Computed values

Au on Ga's site in zinc-blende GaAs [F-43m] (charge +1, spin 3/2, about C3v symmetry, nucleus: Ga with 4 As at 2.45 to 2.46 Å, 4.03 Å from the atom with the most spin, mean of 6 alike) was studied in r²SCAN on HSE06 geometries (remark: the ground state is unsure), where its Voronoi spin population of the atom equals 0.015 electrons.

The (F_O + Sc_Hf) complex in ferroelectric orthorhombic HfO2 (charge -1, spin 1/2, on the O site with 3 Hf at a mean 2.10 Å, about C1 symmetry, nucleus: Sc with 6 O at 2.11 to 2.36 Å and 1 F at 2.14 Å, part of the defect, 3.89 Å from the atom with the most spin) was studied in DD-PBE0 on HSE06 geometries (remark: this charge is never the stable one; the electron may be partly the host's own), where its Voronoi spin population of the atom equals 0.007 electrons.

Within DD-PBE0 on HSE06 geometries, a Cd_Si center in 4H-SiC (4H polytype, charge 0, spin 1, on the hexagonal site of Si, about Cs symmetry, nucleus: Si with 4 C at 1.84 to 1.89 Å, 1.84 Å from the atom with the most spin, mean of 2 alike) is found to have a Voronoi spin population of the atom of 0.005 electrons.

Within PBEsol on HSE06 geometries, the (N_P + v_In) complex in InP (charge -2, spin 1/2, about Cs symmetry, nucleus: In with 4 P at 2.55 to 2.58 Å, 2.55 Å from the atom with the most spin) is found to have a Voronoi spin population of the atom of 0.005 electrons.

The (B_Si + v_O) complex in hafnon (HfSiO4) (charge 0, spin 1/2, about Cs symmetry, nucleus: Hf with 8 O at 2.12 to 2.29 Å, 6.58 Å from the atom with the most spin) was studied in HSE06, where its Voronoi spin population of the atom equals 0.004 electrons and its Nd↑ − Nd↓ in the atom's PAW sphere equals 0.002 electrons.

The (F_O + v_O) complex in A-La2O3 (charge -1, spin 1, on the O site with 6 La at a mean 2.73 Å and the O site with 4 La at a mean 2.39 Å, about Cs symmetry, nucleus: F with 6 La at 2.67 to 2.95 Å and 3 O at 2.96 to 3.06 Å, part of the defect, 4.91 Å from the atom with the most spin) was studied in PBEsol on HSE06 geometries, where its Voronoi spin population of the atom equals 0.024 electrons.

Within DD-PBE0 on HSE06 geometries, N on O's site in ZrSiO4 [I41/amd] (charge +2, spin 1/2, about C1 symmetry, nucleus: Si with 4 O at 1.60 to 1.78 Å, 2.58 Å from the atom with the most spin) (remark: a lower, rearranged state exists) is found to have a Voronoi spin population of the atom of 0.011 electrons.

The (Al_Zr + W_Hf) complex in ZrHfO4 [Pc] (polar orthorhombic phase, Hf and Zr in alternate (001) planes, charge -3, spin 1, about C1 symmetry, nucleus: Hf with 7 O at 2.07 to 2.22 Å, 3.31 Å from the atom with the most spin) was studied in r²SCAN on HSE06 geometries, where its Voronoi spin population of the atom equals 0.028 electrons.

Within DD-PBE0 on HSE06 geometries, La on Zr's site next to a vacancy of O in monoclinic ZrO2 [P21/c] (charge 0, spin 1/2, on the O site with 3 Zr at a mean 2.09 Å, about C1 symmetry, nucleus: Zr with 7 O at 2.04 to 2.29 Å, 3.46 Å from the atom with the most spin) is found to have a Voronoi spin population of the atom of 0.005 electrons.

Within DD-PBE0 on HSE06 geometries, the (Au_Si + Sn_Si) complex in Si (charge 0, spin 1/2, about Cs symmetry, nucleus: Au with 3 Si at 2.36 to 2.40 Å and 1 Sn at 2.67 Å, part of the defect, 2.4 Å from the atom with the most spin) is found to have a Voronoi spin population of the atom of 0.162 electrons.

Within r²SCAN on HSE06 geometries, the (Si_Ga + H_i) complex in GaP (charge +1, spin 1/2, about C3v symmetry, nucleus: P with 1 H at 1.62 Å and 3 Ga at 2.34 Å, with the most spin) (remark: this charge is never the stable one) is found to have a Voronoi spin population of the atom of 0.362 electrons.

The (Hf_Si + S_O) complex in α-quartz SiO2 [P3_221] (charge -1, spin 1/2, about C1 symmetry, nucleus: Si with 4 O at 1.60 to 1.62 Å, 4.89 Å from the atom with the most spin) was studied in DD-PBE0 on HSE06 geometries (remark: this charge is never the stable one), where its Voronoi spin population of the atom equals 0.008 electrons.

The (Hf_Al + Sc_Al) complex in AlN (charge -1, spin 1, about Cs symmetry, nucleus: Al with 4 N at 1.87 to 1.92 Å, 4.63 Å from the atom with the most spin) was studied in HSE06, where its Voronoi spin population of the atom equals 0.010 electrons, its local s-channel spin population (PAW-sphere projection) equals 0.001 electrons, its local p-channel spin population (PAW-sphere projection) equals 0.001 electrons and its Nd↑ − Nd↓ in the atom's PAW sphere equals 0.002 electrons.

Within DD-PBE0 on HSE06 geometries, an Ir_Ga center in GaN (charge 0, spin 1, about Cs symmetry, nucleus: Ir with 4 N at 2.02 to 2.13 Å, part of the defect and with the most spin) is found to have a Voronoi spin population of the atom of 1.216 electrons.

Within HSE06, the (Cu_Zn + Sn_Zn) complex in ZnO (charge +2, spin 1/2, about C1 symmetry, nucleus: Sn with 4 O at 1.95 to 1.96 Å, part of the defect, 3.49 Å from the atom with the most spin) is found to have a Voronoi spin population of the atom of 0.000 electrons.

The (Si_Ge + H_i) complex in Ge (at the measured lattice, charge 0, spin 1/2, about C3v symmetry, nucleus: Ge with 4 Ge at 2.44 to 2.45 Å, 5.91 Å from the atom with the most spin, mean of 3 alike) was studied in r²SCAN on HSE06 geometries (remark: this charge is never the stable one; probably depends on the cell's size), where its Voronoi spin population of the atom equals 0.015 electrons.

Interstitial vanadium in zinc-blende SiGe (an ordered alloy, charge 0, spin 1/2, about C3v symmetry, nucleus: Si with 4 Ge at 2.39 to 2.48 Å and 1 V at 2.43 Å, 2.43 Å from the atom with the most spin, mean of 3 alike) was studied in DD-PBE0 on HSE06 geometries (remark: the ground state is unsure), where its Voronoi spin population of the atom equals 0.004 electrons.

In on Sn's site next to N on O's site in rutile SnO2 [P42/mnm] (charge +3, spin 1/2, about C1 symmetry, nucleus: Sn with 6 O at 2.00 to 2.24 Å, 3.16 Å from the atom with the most spin) was studied in PBEsol on HSE06 geometries, where its Voronoi spin population of the atom equals 0.015 electrons.

The (Al_Y + Si_Y) complex in cubic Y2O3 (charge 0, spin 1/2, on the Y site with 6 O at a mean 2.28 Å and the Y site with 6 O at a mean 2.28 Å, about C1 symmetry, nucleus: Si with 4 O at 1.66 to 1.69 Å, part of the defect, 3.81 Å from the atom with the most spin) was studied in r²SCAN on HSE06 geometries (remark: this charge is never the stable one), where its Voronoi spin population of the atom equals 0.005 electrons.

Within HSE06, Tc on Ti's site in rutile TiO2 [P42/mnm] (charge +1, spin 1, about C2 symmetry, nucleus: Ti with 6 O at 1.93 to 1.99 Å, 3.58 Å from the atom with the most spin, mean of 2 alike) is found to have a Voronoi spin population of the atom of 0.012 electrons, a local s-channel spin population (PAW-sphere projection) of 0.001 electrons, a local p-channel spin population (PAW-sphere projection) of 0.001 electrons and a Nd↑ − Nd↓ in the atom's PAW sphere of 0.011 electrons.

Zn on Mg's site in MgO [Fm-3m] (charge +1, spin 1/2, about D2h symmetry, nucleus: Mg with 6 O at 2.07 to 2.13 Å, 2.13 Å from the atom with the most spin, mean of 4 alike) was studied in PBEsol on HSE06 geometries (remark: not a gapped ground state in this method), where its Voronoi spin population of the atom equals -0.002 electrons.

A Rh_Al center in corundum (Al2O3) (charge +1, spin 1/2, about C1 symmetry, nucleus: Rh with 6 O at 1.94 to 1.98 Å, part of the defect and with the most spin) was studied in DD-PBE0 on HSE06 geometries, where its Voronoi spin population of the atom equals 0.761 electrons.

The (N_O + N_O) complex in sinoite (Si2N2O) (charge +1, spin 1/2, about Cs symmetry, nucleus: Si with 4 N at 1.69 to 1.84 Å, 2.7 Å from the atom with the most spin, mean of 2 alike) was studied in HSE06, where its Voronoi spin population of the atom equals 0.008 electrons, its local s-channel spin population (PAW-sphere projection) equals -0.001 electrons, its local p-channel spin population (PAW-sphere projection) equals -0.002 electrons and its Nd↑ − Nd↓ in the atom's PAW sphere equals 0.004 electrons.

Within r²SCAN on HSE06 geometries, Al on Si's site next to Si on N's site in beta-Si3N4 [P63/m] (charge +1, spin 1/2, on the N site with 3 Si at a mean 1.73 Å, about C1 symmetry, nucleus: Si with 1 N at 1.92 Å, 2 Si at 2.21 Å and 1 Al at 2.49 Å, part of the defect and with the most spin) (remark: this charge is never the stable one) is found to have a Voronoi spin population of the atom of 0.474 electrons.